{"compound": "Cu2ZnSiS4", "space_group": "Pc", "system": "Te substituting for S (site 2 of 4), 1 in 16", "method": "PBEsol", "calculated widest gap near the Fermi level [eV]": 1.518, "calculated gap between filled and empty levels [eV]": 1.518, "experiment": "undoped Cu2ZnSiS4 (orthorhombic wurtz-stannite, Pmn21): optical gap 3.25 eV (optical band edge)"}
{"compound": "ZnNb₂Hf₂(1 1 0) surface", "space_group": "I4/mmm, no. 139", "system": "t_film = 4.7 Å", "method": "HSE06", "remark": "doubtful: it includes the strain energy of another functional's geometry", "surface energy [J/m2]": 2.0}
{"compound": "ZrI₃", "space_group": "P3̄1m, no. 162", "system": "neutral N interstitial defect, periodic cell with 24 atoms", "method": "r2SCAN+D3(BJ)", "net spin moment of the cell [μB]": 1, "largest spin moment on one atom [μB]": 0.295}
{"compound": "Ag₂CaBa₂S₄(0 1 0) surface", "space_group": "C2/m, no. 12", "system": "t_film = 6.1 Å", "method": "HSE12", "calculated smallest direct gap [eV]": 0.732}